Calculated properties

formula	symmetry	system	method	result
Zn2SeTe	P3m1	-	DFT-PBE	lowest q = 0 optical phonon frequency ν_opt (minus sign if imaginary) 45.14 1/cm
TaNbP2	P3m1	-	PET-MAD-S 1.6 (machine-learned potential)	V/N 19.6 Å³/atom
PdHgP4	Pc	-	PET-MAD-S 1.6 (machine-learned potential)	bulk modulus 76 GPa
Ge5STe4	Cm	+1.2% biaxial strain in the (001) plane	DFT (r2SCAN)	V/N 27.0 Å³/atom
CsSnBr2I	Amm2	-1% uniaxial deformation along [001]	PBE+D3(BJ)	strain energy 0.302 meV per atom; uniaxial stress (tension positive) -0.234 GPa
ScNbS4	P2/m	-	DFT (LDA)	average DOS within approximately ±0.2 eV of the Fermi level 0.143 states/eV per atom
HfTiZr2O8	I-42m	(001) plane strained biaxially by +0.75%	DFT (r2SCAN)	strain energy 2.002 meV per atom; mean biaxial stress (tension positive) 3.851 GPa
GaAl5P6	Pm	-	DFT-PBEsol	density 2.647 g/cm³; mean distance to the closest neighbouring atom 2.365 Å; a 6.692 Å; cell length b 3.868 Å; lattice parameter c 9.465 Å; conventional-cell β 90.04 degrees